{"compound": "D022-TiNi₃", "method": "MEAM (force field)", "Voigt–Reuss–Hill shear modulus [GPa]": 80.74, "E_Hill [GPa]": 206.4, "structural energy difference relative to the P63/mmc form [meV per atom]": 25.82, "VRH Poisson's ratio": 0.278, "longitudinal sound velocity v_l (polycrystalline) [km s⁻¹]": 5.820, "v_t (polycrystal) [km s⁻¹]": 3.228}
{"compound": "rhombohedral CoPtPd₅", "space_group": "R3m, #160", "method": "MACE-MPA-0 (machine-learned potential)", "Voigt–Reuss–Hill shear modulus [GPa]": 58.75, "E_Hill [GPa]": 158.2, "c11 [GPa]": 278.3, "c12 [GPa]": 132.8, "c13 [GPa]": 109.0, "c33 [GPa]": 285.9}
{"compound": "trigonal Mn₂Al₂Si", "space_group": "P3̄m1, #164", "method": "HSE06", "remark": "doubtful", "Voigt–Reuss–Hill shear modulus [GPa]": 38.97, "E_Hill [GPa]": 98.93, "c11 [GPa]": 143.0, "c12 [GPa]": 69.33, "c13 [GPa]": 9.20, "c33 [GPa]": 182.6}
{"compound": "orthorhombic Ga₄AlP₃Sb₂", "space_group": "Imm2, #44", "method": "PET-MAD-S 1.6 (machine-learned potential)", "Voigt–Reuss–Hill shear modulus [GPa]": 39.87, "E_Hill [GPa]": 99.49, "VRH Poisson's ratio": 0.248, "Vickers hardness predicted by an empirical model [GPa]": 6.020, "longitudinal sound velocity v_l (polycrystalline) [km s⁻¹]": 5.119, "v_t (polycrystal) [km s⁻¹]": 2.964}